| crystal | symmetry | theory | lowest zone-centre optic mode frequency (negative when imaginary) [cm^-1] |
|---|---|---|---|
| HfTi$_2$VO$_8$ | No. 47 | DFT-PBE | -248.7 |
| CuAlSSe | No. 160 | DFT-r2SCAN | 60.09 |
| Sn$_2$PbSi | No. 156 | DFT-PBE | 27.22 |
| NbW | Cmmm | PET-OMat-S (machine-learned potential) | 152.1 |